Computed values

| formula | space group | case | measured | theory | remark | average electron effective mass [m0] |
|---|---|---|---|---|---|---|
| w-AlN | - | +1% biaxial strain parallel to (10-10) | - | PBE+D3(BJ) | - | 0.31 |
| Al3P2As | Imm2 | - | - | TPSS | doubtful | 0.32 |
| omeiite (OsAs2) | - | - | - | DFT (PBE) | doubtful | 0.30 |
| 3C-SiC | F-43m | at 10 GPa | SiC (zincblende, F-43m) at ambient pressure: electron mass 0.31 m_e | DFT (PBEsol) | - | 0.28 |
| zinc-blende CdTe | F-43m | +1.2% biaxial strain parallel to (001) | unstrained CdTe (F-43m): electron mass 0.096 m_e (298 K, density-of-states) | DFT (PBE) | - | 0.05 |
| CsRbH2 | P4/mmm | - | - | DFT (r2SCAN) | - | 0.49 |
| 1T-SnS2 | - | -1% biaxial strain parallel to (0001) | - | r2SCAN+D3(BJ) | - | 0.42 |
| MgO | Fm-3m | -3.6% biaxial strain parallel to (111) | - | LAK | - | 0.39 |